Simulation summary

[r2SCAN+U] monoclinic Na3FeSiO4(CO3) (P21/m): electron density of states mass = 16 m_e, effective density of conduction states at 300 K = 1.6e+21 per cm³, distance to the next conduction band of its spin = 0.01 eV, hole mass = 5.2 m_e, hole density of states mass = 9.4 m_e, effective density of valence states at 300 K = 7.3e+20 per cm³
[r2SCAN+U shifted to the HSE06 gap] monoclinic Ca2V(HPO4)2(PO4)·H2O (C2/c): refractive index at 589 nm (along a) = 1.64, refractive index at 589 nm (along b) = 1.68, refractive index at 589 nm (perpendicular to the ab plane) = 1.68